Computed values

zinc-blende ZnS, temperature: 900, doping: 20 | a relaxation time of 10 fs in r2SCAN | peak thermoelectric power factor (PF) for electrons at 900 K with a constant relaxation time of 10 fs 8.7 μW/(cm K²) | p-type PF_max (900 K, τ = 10 fs) 86.9 μW/(cm K²)